Calculated properties

crystal	theory	result
I4/mmm SnF4(001) on Fddd Sc2Te3(001)	r²SCAN+rVV10 with HSE06 band edges	valence-band offset (SnF$_{4}$ minus Sc$_{2}$Te$_{3}$) -5.75 eV; conduction-band offset (SnF$_{4}$ minus Sc$_{2}$Te$_{3}$) -0.534 eV
pyrite-type RuSe$_{2}$(100)/monoclinic Ga$_{2}$O$_{3}$(100) heterointerface	r²SCAN+rVV10 with HSE06 band edges	valence-band offset (RuSe$_{2}$ minus Ga$_{2}$O$_{3}$) 1.80 eV; conduction-band offset (RuSe$_{2}$ minus Ga$_{2}$O$_{3}$) -1.14 eV